DFT results

Task: estimate the PET-OMat-S (machine-learned potential) result for ScBi2FeO6 (R3) (+0.5% biaxial strain in the (0001) plane).
Answer: energy relative to the unstrained cell 0.602 meV/atom and mean in-plane stress, positive in tension 1.387 GPa

Task: estimate the r2SCAN result for Ge<sub>6</sub>SiSn<sub>5</sub> (P31m, #157) (-1% (0001) biaxial strain).
Answer: energy relative to the unstrained cell 2.453 meV/atom and mean in-plane stress, positive in tension -1.481 GPa

Q: What does PBEsol give for an ultrathin sheet of Br<sub>2</sub>ClNi<sub>2</sub>P (+3% in-plane uniaxial strain perpendicular to the shortest lattice vector, other dimensions fixed) (remark: doubtful)?
A: The energy relative to the unstrained cell is 3.723 meV/atom.

Task: estimate the PET-MAD-S 1.6 (machine-learned potential) result for rhombohedral perovskite mercury titanate (R-3c, #167) (+1% uniaxial strain parallel to [1-100]).
Answer: energy relative to the unstrained cell 0.820 meV/atom and uniaxial stress, positive in tension 2.304 GPa

Task: estimate the PBEsol result for GaInN<sub>2</sub> (P3m1, #156) (shear strain of +2.4% between the [0001] and [1-100] directions).
Answer: energy relative to the unstrained cell 1.448 meV/atom and shear stress 1.446 GPa

Q: What does PET-MAD-S 1.6 (machine-learned potential) give for AuLa<sub>2</sub>Pt (Amm2, #38) (shear strain of +3.6% between the [010] and [100] directions)?
A: The energy relative to the unstrained cell is 2.959 meV/atom and the shear stress is 0.945 GPa.

Task: estimate the TPSS result for HgSe<sub>2</sub>Zn (P3m1, #156) (+1.6% (10-10) biaxial strain).
Answer: energy relative to the unstrained cell 1.954 meV/atom and mean in-plane stress, positive in tension 1.227 GPa

Task: estimate the PET-OMAD-S+D3(BJ) (machine-learned potential) result for Se<sub>5</sub>Te<sub>3</sub>W<sub>4</sub> (P3m1, #156) (-1.2% (0001) biaxial strain).
Answer: energy relative to the unstrained cell 4.289 meV/atom and mean in-plane stress, positive in tension -2.794 GPa